According to rev-vdW-DF2//r²SCAN+rVV10, the reaction SiMe3(NMe2) → SiMe3* + NMe2* (opening one of the surface's Si-O bonds; SiMe3(NMe2) = (dimethylamino)trimethylsilane) on amorphous SiO2 with 4.1 F per nm² (1.45 nm² cell) (remark: r2SCAN+rVV10 missed its lab check on barriers; an unconfirmed saddle; one patch of a glass that a learned potential made; the slab has a lower form) has a barrier height measured from the adsorbed state of 1.03 eV and an apparent activation energy relative to the separated reactants of 0.45 eV. According to RPBE//rev-vdW-DF2, surface-bound H atom on Al-terminated RuAl(100) (remark: the same calculation in rev-vdW-DF2 missed its lab check) has an energy of formation from H2(g) of -0.16 eV. According to HSE06 on r²SCAN+rVV10 geometries, rock salt-type ZnO:Sr (8.33% of cations) (relaxed lattice parameters and positions (zero stress), one Zn44Sr4O48 SQS, no configurational averaging) (remark: not checked against measurements) has a VBM relative to wurtzite, aligned at the anions of 0.04 eV and a LUMO level relative to the wurtzite phase's LUMO, aligned at the anions of 0.22 eV. According to LAK on r²SCAN geometries, an O atom (neighbours Ga at 1.82 Å (which has 4 O), Ga at 2.04 Å (4 O), Ga at 2.05 Å (4 O); 1.6 Å from the defect) at an O vacancy (charge +1; the missing O was bonded to 3 Ga; nearest metals Ga at 1.5 Å, Ga at 1.9 Å, Ga at 2.1 Å, Ga at 3.2 Å and Ga at 3.5 Å) in amorphous In-Ga oxide (In:Ga = 1:5) (remark: a learned potential made the glass; this form is never the stable one in HSE06) has a s-channel spin population in the atom's projector augmented-wave sphere of 0.015 electrons and a p spin population ρ_p inside the atom's PAW sphere of 0.081 electrons.